Crystal; Case; Theory; Remark; Result
Σ97 (978)[11-2] symmetric tilt grain boundary in bcc W; -; r²SCAN; not checked against measurements; separation energy 5.05 J/m2
rutile TiO2 supercell (8 formula units) containing 1 titanium vacancy and 4 F substituting for O; lowest arrangement found, stress-free, space group C2/m, the ideal rutile cell's axes a ≤ b; GGA-PBEsol; "the same calculation in r2SCAN+rVV10 missed its lab check; undoped rutile TiO2 comes out much too soft"; "frequency of the a-polarised soft phonon 63 cm⁻¹; soft-mode wavenumber along b 63 cm⁻¹; soft-mode frequency along the c axis 63 cm⁻¹; relative weight of the soft mode in the phonon part of the permittivity (E ∥ a) 0.39; soft-mode share of the b-axis lattice permittivity 0.39; fraction of the c-axis ionic permittivity due to the soft mode 0.29"
the aqueous equilibrium [Zn(C4H5O6)(H2O)4]⁺ + H2O ⇌ [Zn(C4H4O6)(H2O)5] + H⁺; ligand, in any protonation state: L-tartrate; ωB97M-V/SMD//B3LYP-D4 with no outer waters and a literature proton hydration energy; "this method missed its lab check; the method's mean absolute error on like measurements is 4.1 log units"; "pK_a at 25 °C 0.8; ΔG°_rxn(25 °C) 4.4 kJ mol⁻¹"
gaseous Sb(SiH3)⁻; doublet, anion of: (silyl)antimony; ωB97X-D3(BJ); -; "Hirshfeld partial charge on antimony -0.64 e; summed Hirshfeld charge of the atoms in the silyl ligand -0.36 e; Hirshfeld ρs(Sb) 0.89; sum of Hirshfeld atomic spin populations over the silyl ligand 0.11"